Calculated properties

Q: What does rev-vdW-DF2 give for the band of the Hf-N stretch of N bonded to two C and Hf (mixed with the rock of CH3 bonded to N; the higher in wavenumber of 2 such; one mode per cell) at the reacting site before the step O-H* + O-Hf(C5H5)(NMe2)2* → (O)2Hf(C5H5)(NMe2)* + HNMe2 (earlier: HfCp(NMe2)3 binds at O-H and loses NMe2 as HNMe2) on a-SiO2 terminated by OH at an areal density of 4.1 nm⁻² (1.5 nm² cell) (remark: not checked against measurements; one small patch, and a learned potential made the glass)?
A: The integrated IR absorption intensity per cell, polarised along the surface normal is 0.6 km/mol.

Q: What does HSE06 give for N on O's site in amorphous InGaZnO4 of low density (4.75 g/cm³) (at an O site originally bonded to Ga at 1.80 Å, Zn at 1.91 Å, Zn at 2.10 Å) (remark: a learned potential made the glass; not checked against measurements, and a related check on crystals missed; the RPA puts such levels lower in energy; one site in one model)?
A: The E_c − ε(-/+) is 0.99 eV.

Task: estimate the transition-state theory on PBEsol with r²SCAN+rVV10's prefactor result for an adsorbed Ru monomer on Cu(100) stretched biaxially by 3% (remark: not checked against measurements; the adatom is metastable, as it's lower once it enters or rearranges the surface; the prefactor is assumed, and may be tenfold off).
Answer: Γ_ex per path for adatom exchange with a surface atom at 25 °C 460000 s⁻¹, Γ_ex per path for adatom exchange with a surface atom at 100 °C 1.1e+07 s⁻¹, Γ_ex per path for adatom exchange with a surface atom at 250 °C 4.3e+08 s⁻¹ and Γ_ex per path for adatom exchange with a surface atom at 400 °C 3.3e+09 s⁻¹

Task: estimate the r²SCAN+rVV10 result for layered hexagonal (held flat) GaN with In on 8.33% of the cation sites (stress-free, one quasi-random Ga44In4N48 cell) (remark: not checked against measurements).
Answer: cell length a 3.334 Å and unit-cell parameter c 4.742 Å

Task: estimate the transition-state theory on ωB97M-V//r²SCAN+rVV10 result for the reaction N-H* + BCl3 → N-BCl2* + HCl on non-crystalline Si3N4 with 4.3 surface NH2 and 4.3 surface NH per square nanometer (1.16 nm² cell, gas at 10 Pa) (remark: r2SCAN+rVV10 missed its lab check on sticking probabilities; includes a surface proton's move; its edge-sharing tetrahedra may be unusually reactive; one patch of a glass that a learned potential made; the slab has a lower form).
Answer: Arrhenius activation energy of the surface reaction starting from the adsorbed state at 250 °C 0.53 eV and log10(k/s⁻¹) from the adsorbed state at 250 °C 6.9

Task: estimate the r2SCAN result for a Zn atom (bonded to 4 O; 3.56 Å from the defect) at interstitial H (charge -1; as H on metal; nearest metals Zn at 1.7 Å, In at 1.9 Å, Ga at 2.9 Å, Zn at 3.4 Å and Zn at 3.5 Å) in amorphous phase of In-Ga-Zn-O with 1:1:2 cation stoichiometry (remark: such values missed their lab check; a learned potential made the glass; usually not the lowest form at this charge).
Answer: C_Q (e²qQ/h) of ⁶⁷Zn -20.1 MHz and EFG tensor asymmetry 0.47

Q: What does HSE06 give for an Al_Hf center in monoclinic hafnia (charge 0, spin 1/2, about C1 symmetry, nucleus: Hf with 7 O at 2.04 to 2.29 Å, 2.29 Å from the atom with the most spin) (remark: a lower, rearranged state exists; the isotropic part lacks core polarization)?
A: The ¹⁷⁷Hf A-tensor eigenvalue of smallest magnitude is -13.0 MHz, the hafnium-177 hyperfine interaction tensor eigenvalue with the middle absolute value is -13.6 MHz and the hafnium-177 hyperfine interaction tensor eigenvalue farthest from zero is -15.5 MHz.

Q: What does ωB97M-V/SMD//B3LYP-D4 give for Ge-Ge bond cleavage by F⁻ in the germanium cluster model GeF3-GeH3 in water (3 further explicit waters, etchant at 1 mol/L, associative path) (remark: this method missed its lab check; the change with temperature is unreliable; ωB97M-V's barriers for Ge and SiGe are far above those from measured etch rates)?
A: The Gibbs free energy barrier at 80 °C (largest rise from the reactants or any preceding minimum) is 148.0 kJ mol⁻¹ and the base-10 logarithm of the per-bond Eyring rate in s⁻¹ at 80 °C and an etchant concentration of 1 mol L⁻¹ is -9.0.

Q: What does HSE06 on r²SCAN geometries give for an O atom (bonded to 1 In and 2 Ga; 2.82 Å from the defect) at an O vacancy (charge 0; the missing O was bonded to 3 In and 1 Ga; nearest metals Ga at 1.7 Å, In at 2.0 Å, In at 2.5 Å, In at 2.7 Å and In at 3.2 Å) in amorphous In-Ga oxide (In:Ga = 1:1) (remark: such values missed their lab check; a learned potential made the glass; it may ionize in a larger cell)?
A: The nuclear quadrupole coupling constant C_Q of ¹⁷O is 4.08 MHz.

Q: What does rev-vdW-DF2 give for the reaction SiH3N(CH3)2* → SiH2N(CH3)2* + H* on Co/Si-terminated CoSi(100) precovered with 1.3 iPr-amd per nm² (1.56 nm² cell, iPr-amd: N,N'-diisopropylacetamidinate) (remark: this method missed its lab check on clean surfaces' barriers)?
A: The apparent activation energy relative to the gas-phase reactant is -1.15 eV.

Q: What does detailed balance with unit sticking on r²SCAN+rVV10//rev-vdW-DF2 give for SiCl3OCH3 adspecies on the Si termination of NbSi2(10-12) (remark: the same calculation in rev-vdW-DF2 missed its lab check on binding energies)?
A: The base-10 logarithm of the desorption rate constant in s⁻¹ at 200 °C is 12.2, the base-10 logarithm of the desorption rate constant in s⁻¹ at 300 °C is 12.9 and the base-10 logarithm of the desorption rate constant in s⁻¹ at 400 °C is 13.4.

Task: estimate the PBEsol (partly with r²SCAN force constants) + T-matrix and Boltzmann transport result for a S_O center in α-aluminum oxide in R-3c (neutral, 1e20 defects/cm³, averaged over directions) (remark: the same calculation in r2SCAN missed its lab check).
Answer: κ_L reduction at 300 K 15 % and excess thermal resistivity at 300 K 4.7 m K/kW